Calculated properties

| compound | system | theory | remark | adsorption energy relative to that on the clean surface (positive = destabilized) [eV] |
|---|---|---|---|---|
| H adatom on Mo(110) precovered with 9.1 O atoms per nm² | 1.75 nm² cell | RPBE//rev-vdW-DF2 | the same calculation in rev-vdW-DF2 missed its lab check on clean surfaces; the clean surface's cell may differ in width | 0.18 |
| RuCp2 adsorbed on Ru(0001) precovered with 1.9 (Cp) per nm² | 1.59 nm² cell | RPBE//rev-vdW-DF2 | the same calculation in rev-vdW-DF2 missed its lab check on clean surfaces; it binds differently on the clean surface | -0.15 |